Calculated properties

HSE06 on r2SCAN geometries run on added Sn atom in a-Si2N2O, net charge 0, mean of the cells (remark: not checked against measurements; a learned potential made the glass; the guest binds to a flaw of the glass in some cells; an electronic state is unsure) finished: migration energy barrier to a distance of 10 Å, referenced to the lowest site = 4.40 eV
DFT-r2SCAN run on Sr interstitial in hydrogenated amorphous silicon nitride (a-SiN:H, 20 at.% H), net charge 0, mean of the cells (remark: not checked against measurements; the glass is a bond-switching model; a lower path may be missing; the guest binds to a flaw of the glass in some cells) finished: migration energy barrier to a distance of 10 Å, referenced to the lowest site = 3.28 eV
DD-PBE0 on r2SCAN geometries run on added W atom in a-Zr2Al2O7, net charge +5, mean of the cells (remark: not checked against measurements; a learned potential made the glass; a saddle is unconfirmed; a lower path may be missing) finished: migration energy barrier to a distance of 10 Å, referenced to the lowest site = 8.10 eV
DFT-r2SCAN run on an extra Ti atom in porous organosilicate glass (SiCOH) with two methyl groups to three Si, charge +1, mean over cells (remark: not checked against measurements; the glass is a bond-switching model; a lower path may be missing; an electronic state is unsure) finished: migration energy barrier to a distance of 10 Å, referenced to the lowest site = 1.85 eV
DD-PBE0 on r2SCAN geometries run on one Y interstitial in hydrogenated amorphous silicon carbide, a-SiC:H, at 42% H, net charge +1, mean of the cells (remark: not checked against measurements; the glass is a bond-switching model; a lower path may be missing) finished: migration energy barrier to a distance of 10 Å, referenced to the lowest site = 3.12 eV
DD-PBE0 on r2SCAN geometries run on single added Ni atom in borophosphosilicate glass of composition B:P:Si = 3:2:14, net charge 0, mean of the cells (remark: not checked against measurements; the glass is a bond-switching model; an electronic state is unsure) finished: migration energy barrier to a distance of 10 Å, referenced to the lowest site = 2.18 eV
DD-PBE0 on r2SCAN geometries run on tungsten interstitial in hydrogenated SiCN glass, 21 at.% hydrogen, net charge 0, mean of the cells (remark: not checked against measurements; the glass is a bond-switching model; the guest binds to a flaw of the glass in some cells; a lower path may be missing; the glass settles at the lowest site, which raises the barrier) finished: migration energy barrier to a distance of 10 Å, referenced to the lowest site = 5.44 eV
DD-PBE0 on r2SCAN geometries run on added Co atom in a-Sc2O3, net charge +2, mean of the cells (remark: not checked against measurements; a learned potential made the glass) finished: migration energy barrier to a distance of 10 Å, referenced to the lowest site = 1.88 eV
PBEsol on r2SCAN geometries run on an extra Cs atom in porous organosilicate glass (SiCOH) with two methyl groups to three Si, charge +1, mean over cells (remark: not checked against measurements; the glass is a bond-switching model; a saddle is unconfirmed) finished: migration energy barrier to a distance of 10 Å, referenced to the lowest site = 0.54 eV
DD-PBE0 on r2SCAN geometries run on an extra Co atom in amorphous GeO2, charge +2, mean over cells (remark: not checked against measurements; a learned potential made the glass) finished: migration energy barrier to a distance of 10 Å, referenced to the lowest site = 1.49 eV
HSE06 on r2SCAN geometries run on isolated La atom dissolved in bond-switching-generated amorphous SiO2 of standard density, net charge +1, mean of the cells (remark: not checked against measurements; the glass is a bond-switching model; a lower path may be missing) finished: migration energy barrier to a distance of 10 Å, referenced to the lowest site = 2.58 eV
DD-PBE0 on r2SCAN geometries run on Si-rich a-SiN:H (13% H) containing one added La atom, net charge +1, mean of the cells (remark: not checked against measurements; the glass is a bond-switching model) finished: migration energy barrier to a distance of 10 Å, referenced to the lowest site = 3.09 eV
DFT-r2SCAN run on single added Rh atom in borophosphosilicate glass of composition B:P:Si = 3:2:14, net charge 0, mean of the cells (remark: not checked against measurements; the glass is a bond-switching model) finished: migration energy barrier to a distance of 10 Å, referenced to the lowest site = 1.47 eV
r2SCAN+rVV10 on r2SCAN geometries run on one W interstitial in hydrogenated amorphous silicon carbide, a-SiC:H, at 42% H, net charge 0, mean of the cells (remark: not checked against measurements; the glass is a bond-switching model; a lower path may be missing; an electronic state is unsure; a saddle is unconfirmed) finished: migration energy barrier to a distance of 10 Å, referenced to the lowest site = 7.45 eV
PBEsol on r2SCAN geometries run on added Al atom in a-Ta2O5, net charge +3, mean of the cells (remark: not checked against measurements; a learned potential made the glass) finished: migration energy barrier to a distance of 10 Å, referenced to the lowest site = 2.35 eV
HSE06 on r2SCAN geometries run on an extra Au atom in fluorosilicate glass (SiOF) with 7% F, charge 0, mean over cells (remark: not checked against measurements; the glass is a bond-switching model) finished: migration energy barrier to a distance of 10 Å, referenced to the lowest site = 0.92 eV
r2SCAN+rVV10 on r2SCAN geometries run on added La atom in a-Ga2O3, net charge +3, mean of the cells (remark: not checked against measurements; a learned potential made the glass) finished: migration energy barrier to a distance of 10 Å, referenced to the lowest site = 3.72 eV
PBEsol on r2SCAN geometries run on Si-rich a-SiN:H (13% H) containing one added Ca atom, net charge 0, mean of the cells (remark: not checked against measurements; the glass is a bond-switching model; charge or spin leaves the guest in some cells; a lower path may be missing) finished: migration energy barrier to a distance of 10 Å, referenced to the lowest site = 2.20 eV
PBEsol on r2SCAN geometries run on added La atom in a-HfO2, net charge +3, mean of the cells (remark: not checked against measurements; a learned potential made the glass; a lower path may be missing) finished: migration energy barrier to a distance of 10 Å, referenced to the lowest site = 5.28 eV
DFT-r2SCAN run on an extra Ir atom in amorphous Y2Si2O7, charge +1, mean over cells (remark: not checked against measurements; a learned potential made the glass; a lower path may be missing) finished: migration energy barrier to a distance of 10 Å, referenced to the lowest site = 3.12 eV
PBEsol on r2SCAN geometries run on one Ge interstitial in hydrogenated amorphous silicon carbide, a-SiC:H, at 42% H, net charge 0, mean of the cells (remark: not checked against measurements; the glass is a bond-switching model; an electronic state is unsure) finished: migration energy barrier to a distance of 10 Å, referenced to the lowest site = 2.98 eV
DD-PBE0 on r2SCAN geometries run on an extra Y atom in phosphosilicate glass with one P to eight Si, charge +1, mean over cells (remark: not checked against measurements; the glass is a bond-switching model; a lower path may be missing) finished: migration energy barrier to a distance of 10 Å, referenced to the lowest site = 5.20 eV
r2SCAN+rVV10 on r2SCAN geometries run on added Rh atom in a-Hf2Si2O5N2, net charge 0, mean of the cells (remark: not checked against measurements; a learned potential made the glass) finished: migration energy barrier to a distance of 10 Å, referenced to the lowest site = 1.92 eV
DD-PBE0 on r2SCAN geometries run on added Co atom in a-As2Se3, net charge 0, mean of the cells (remark: not checked against measurements; a learned potential made the glass; an electronic state is unsure; the guest binds to a flaw of the glass in some cells; a lower path may be missing) finished: migration energy barrier to a distance of 10 Å, referenced to the lowest site = 1.45 eV